Within HSE06 hybrid DFT, W incorporated on the Ga sublattice in wurtzite GaN (charge +2, spin 1/2, about Cs symmetry, nucleus: Ga with 4 N at 1.91 to 2.06 Å, 3.2 Å from the atom with the most spin, mean of 2 alike) (remark: the isotropic part lacks core polarization) is found to have an isotropic ⁶⁹Ga hyperfine coupling a of 28.7 MHz and an axial ⁶⁹Ga hyperfine coupling b (A∥ = a + 2b) of 1.30 MHz.
A Ti–Ca defect pair (Ti_Ga–Ca_Ga) in monoclinic Ga2O3 (charge +1, spin 1/2, on the Ga site with 6 O at a mean 2.00 Å and the Ga site with 6 O at a mean 2.00 Å, about C1 symmetry, nucleus: Ga with 6 O at 1.94 to 2.08 Å, 4.39 Å from the atom with the most spin) was studied in DD-PBE0 on HSE06 geometries (remark: the isotropic part lacks core polarization), where its isotropic ⁶⁹Ga hyperfine coupling a equals -8.32 MHz and its axial ⁶⁹Ga hyperfine coupling b (A∥ = a + 2b) equals 0.72 MHz.
Zn on Ga's site next to a vacancy of P in zinc-blende GaP (F-43m) (charge +1, spin 1/2, about C3v symmetry, nucleus: Ga with 4 P at 2.36 to 2.39 Å, 3.68 Å from the atom with the most spin, mean of 6 alike) was studied in r2SCAN on HSE06 geometries (remark: this charge is never the stable one; the isotropic part lacks core polarization; in a test radical the isotropic part was over 25% off the all-electron value), where its isotropic ⁶⁹Ga hyperfine coupling a equals 30.7 MHz and its axial ⁶⁹Ga hyperfine coupling b (A∥ = a + 2b) equals 1.89 MHz.
A Li–Ga defect pair (Li_Mg–Ga_Mg) in rock salt MgO (charge +1, spin 1/2, about Cs symmetry, nucleus: Ga with 6 O at 1.99 to 2.06 Å, part of the defect, 3.61 Å from the atom with the most spin) was studied in PBEsol on HSE06 geometries (remark: HSE06, which gave the structure, may spread the hole too far; the isotropic part lacks core polarization), where its isotropic ⁶⁹Ga hyperfine coupling a equals -5.84 MHz and its axial ⁶⁹Ga hyperfine coupling b (A∥ = a + 2b) equals 0.18 MHz.
Within HSE06 hybrid DFT, the Co interstitial in zinc blende GaAs (F-43m) (charge +1, spin 1, about Td symmetry, nucleus: Ga with 4 As at 2.45 to 2.46 Å, 8.39 Å from the atom with the most spin, mean of 24 alike) (remark: the isotropic part lacks core polarization) is found to have an isotropic ⁶⁹Ga hyperfine coupling a of 1.05 MHz and an axial ⁶⁹Ga hyperfine coupling b (A∥ = a + 2b) of 0.07 MHz.